Calculated properties

Crystal	Space group	Method	Result
Pt2Rh2Ru	Immm	r2SCAN meta-GGA	worst-axis ρ0λ 5.59 ×10⁻¹⁶ Ω m²
Ba2BiCuO6	I4/mmm	r2SCAN meta-GGA	worst-axis ρ0λ 585 ×10⁻¹⁶ Ω m²
GaAu3Pd4	I4/mmm	r2SCAN meta-GGA	worst-axis ρ0λ 24.7 ×10⁻¹⁶ Ω m²
Sc2Ni2Zn	C2/c	r2SCAN meta-GGA	worst-axis ρ0λ 22.5 ×10⁻¹⁶ Ω m²
Au3Pt2Pd4	C2/m	r2SCAN meta-GGA	worst-axis ρ0λ 14.0 ×10⁻¹⁶ Ω m²
Zn4Ni2Y	P42/mnm	r2SCAN meta-GGA	worst-axis ρ0λ 14.8 ×10⁻¹⁶ Ω m²
ZrScCa2O6	P21/c	r2SCAN meta-GGA	worst-axis ρ0λ 69.6 ×10⁻¹⁶ Ω m²; transport spin polarisation -100 %
Zn6FeSc2	C2/m	r2SCAN meta-GGA	worst-axis ρ0λ 26.4 ×10⁻¹⁶ Ω m²
CaAl3Ge	I4mm	r2SCAN meta-GGA	worst-axis ρ0λ 15.1 ×10⁻¹⁶ Ω m²
Ni4Ti2ScGe4	Immm	r2SCAN meta-GGA	worst-axis ρ0λ 30.7 ×10⁻¹⁶ Ω m²
AlZn2Ca8	Immm	r2SCAN meta-GGA	worst-axis ρ0λ 63.8 ×10⁻¹⁶ Ω m²
Co3Ti2	I4/mmm	r2SCAN meta-GGA	worst-axis ρ0λ 15.1 ×10⁻¹⁶ Ω m²; transport spin polarisation 28 %
Ni2La3Si3	Cmcm	r2SCAN meta-GGA	worst-axis ρ0λ 48.8 ×10⁻¹⁶ Ω m²
SnAl2Pd9	P4/mmm	r2SCAN meta-GGA	worst-axis ρ0λ 13.0 ×10⁻¹⁶ Ω m²
Mo5VB4	P4/m	r2SCAN meta-GGA	worst-axis ρ0λ 17.4 ×10⁻¹⁶ Ω m²
Cu4Mg3Ca2	C2/m	r2SCAN meta-GGA	worst-axis ρ0λ 19.3 ×10⁻¹⁶ Ω m²